{"compound": "Ta2Mo2CN3", "space_group": "P3m1", "method": "DFT-PBEsol", "DOS near EF (about ±0.4 eV) [states/eV per atom]": 0.314}
{"compound": "Mg2Pb5Se7", "space_group": "P-1", "method": "DFT-r2SCAN", "lattice parameter along the a axis [Å]": 4.198, "b lattice parameter [Å]": 7.349, "c-axis lattice parameter [Å]": 12.85}
{"compound": "Pb4Sn2Mg2Te3S5", "space_group": "P1", "method": "DFT-HSE06", "mixing enthalpy with respect to C2/m Pb2SnMgTe4 and C2/m Pb2SnMgS4 [meV atom⁻¹]": 41.58}
{"compound": "YScRhPt(110) surface", "space_group": "P4mm", "system": "9.4 Å film", "method": "DFT-HSE06", "electron work function [eV]": 3.7}
{"compound": "Mn5Si3", "space_group": "P63/mcm", "system": "Fe substituting for Mn (15-fold site), 1 in 20", "method": "DFT-PBEsol", "DOS near EF (about ±0.4 eV) [states/eV per atom]": 1.159}
{"compound": "WTi3O8", "space_group": "Pmm2", "system": "neutral F interstitial, 24-atom cell, from the pure elements", "method": "DFT-r2SCAN", "defect formation energy [eV]": -3.8}
{"compound": "Ti5Cu(100) surface", "space_group": "Cmmm", "system": "6.0 Å film", "method": "optB88-vdW", "DOS near EF (about ±0.2 eV) [states/eV per atom]": 1.740}
{"compound": "Hf3CoGa3", "space_group": "C2/m", "method": "DFT-HSE06", "remark": "doubtful: it includes the strain energy of another functional's geometry", "formation energy from the elements [eV atom⁻¹]": -0.5}
{"compound": "W3Mo", "space_group": "C2/m", "system": "substitutional Ta impurity at the Mo site, 1 in 8", "method": "DFT-r2SCAN", "energy of substitution [eV]": -0.5}
{"compound": "Nb3Ga2C", "space_group": "P4_132", "method": "DFT-PBEsol", "formation energy from the elements [eV atom⁻¹]": -0.5}
{"compound": "Sc2CrPt9", "space_group": "P4/mmm", "method": "DFT-PBEsol", "DOS near EF (about ±0.4 eV) [states/eV per atom]": 0.788, "spin polarisation of the electronic states near the Fermi level [%]": 34.49, "maximum site-projected spin moment [μB]": 2.609}
{"compound": "Sc4Pd2NiZn", "space_group": "R-3m", "method": "DFT-r2SCAN", "DOS near EF (about ±0.2 eV) [states/eV per atom]": 0.705}
{"compound": "Mg2Th", "space_group": "Fd-3m", "system": "neutral Th antisite on the Mg site, 24-atom cell, Mg-rich", "method": "DFT-HSE06", "remark": "doubtful: it includes the strain energy of another functional's geometry", "defect formation energy [eV]": 0.7}
{"compound": "Co2ZnSi(110) surface", "space_group": "P4/mmm", "system": "3.8 Å film", "method": "optPBE-vdW", "electron work function [eV]": 4.9}
{"compound": "CoNi2Cu3Al6", "space_group": "Cmmm", "system": "neutral Al vacancy defect (14-fold site), 24-atom cell, from the pure elements", "method": "PET-OMat-S (machine-learned potential)", "defect formation energy [eV]": 1.9}
{"compound": "VCu2", "space_group": "Cmcm", "method": "DFT-PBEsol", "DOS near EF (about ±0.4 eV) [states/eV per atom]": 0.945}
{"compound": "La2PtPdP2", "space_group": "P-6m2", "system": "Se substituting for P (next to 3 Pd), 1 in 8", "method": "DFT-PBEsol", "energy of substitution [eV]": 0.0}
{"compound": "ZnWF6", "space_group": "R-3", "system": "substitutional Nb impurity at the W site, 1 in 4", "method": "DFT-PBEsol", "energy of substitution [eV]": -3.7}
{"compound": "RbLiCd3O4", "space_group": "Cm", "system": "neutral Li-on-Cd antisite (site 3 of 3), 27-atom cell, from the pure elements", "method": "DFT-HSE06", "remark": "doubtful: it includes the strain energy of another functional's geometry", "defect formation energy [eV]": 0.4}
{"compound": "NaMn3O6(010) surface", "space_group": "C2/m", "system": "12.6 Å film", "method": "LDA+U", "electron work function [eV]": 4.5}
{"compound": "Sn5Te7", "space_group": "P-3m1", "system": "substitutional In impurity at the Sn site (site 2 of 3), 1 in 15", "method": "r²SCAN+rVV10", "lattice parameter along the a axis [Å]": 4.272, "c-axis lattice parameter [Å]": 24.08, "doped-site bond distance d_avg, averaged over the 6 nearest neighbours [Å]": 3.032, "ΔV/V (per-atom volumes) [%]": -0.039}
{"compound": "MgAl2Se2S2", "space_group": "C2", "method": "DFT-r2SCAN", "hole effective mass (harmonic mean over directions) [mₑ]": 1.391, "Voigt–Reuss–Hill shear modulus [GPa]": 22.42, "polycrystalline Young's modulus (Hill) [GPa]": 57.68, "mixing enthalpy with respect to I-42m MgAl2Se4 and I-42m MgAl2S4 [meV atom⁻¹]": 2.755, "Poisson's ratio (Hill)": 0.286, "vL (polycrystal) [km s⁻¹]": 4.967}
{"compound": "SrPdAl3", "space_group": "I4mm", "system": "(100) surface, 8.7 Å film", "method": "HSEsol", "electron work function [eV]": 3.8}
{"compound": "Pt6GaAl", "space_group": "P4/mmm", "method": "DFT (LDA)", "DOS near EF (about ±0.4 eV) [states/eV per atom]": 0.593}